DFT results

1. In3AlAs4 (P-43m, #215), substitutional palladium impurity at the indium site, ordered alloy: r²SCAN+rVV10 (remark: this charge state isn't settled) nearest-neighbor Pd-As distance (charge state +1) 2.44 angstrom, Pd off-site displacement, q = +1 0.08 angstrom, nearest-neighbor Pd-As distance (charge state -1) 2.46 angstrom, Pd off-site displacement, q = -1 0.01 angstrom